- Zn₃CdSnSiO₈ (No. 160): DFT (PBEsol) elastic stiffness coefficient c33 218.1 GPa, elastic stiffness coefficient c44 31.54 GPa, ν (Hill average) 0.417, polycrystalline longitudinal sound velocity 5.744 km s⁻¹, vt (polycrystal) 2.166 km s⁻¹, Debye temperature derived from elastic moduli 327.3 K